DFT results

1. lithium barium orthosilicate (I-42m): G0W0+BSE 589 nm reflectivity 8.065 %, refractive index at a wavelength of 589 nm 1.793
2. Fe2In3 (P-3m1), under biaxial strain of +1% in the (0001) plane: AM05 magnetic moment 0.86 Bohr magnetons per atom
3. Sm2Cu2In (Cmmm), on the lattice of Sm2Ni2In: DFT (PBEsol) ⟨dNN⟩ 2.675 Å, ⟨dNN⟩ (Cu site, 2-fold coordination) 2.402 Å
4. TlCuSe (P63/mmc): WC (remark: doubtful: differences from other cells or methods may come from unequal k-meshes, smearings or other settings) isotropic shear modulus μ (Hill approximation) 16.96 GPa, Hill-averaged Young's modulus 45.50 GPa, elastic tensor component C11 90.09 GPa, elastic tensor component C12 62.78 GPa, elastic tensor component C13 29.43 GPa, elastic tensor component C33 48.73 GPa
5. ZrW3 (Immm): EAM (force field) bulk elastic modulus 242 GPa
6. C24H22N2O4 (P-1), at 1.5 GPa: r²SCAN+D3(BJ) cell length a 4.825 Å, cell length b 5.878 Å, unit cell dimension c 15.79 Å, theoretical density 1.595 g/cm^3, ⟨dNN⟩ 1.153 Å, minimum distance from H to its nearest neighbors 1.077 Å
7. Se2Te (C2): r²SCAN+D3(BJ) electron effective mass 0.14 m0
8. SnGeSc4Te8 (R3m): PET-MAD-S 1.6 (machine-learned potential) cell volume per atom 33.2 Å³ per atom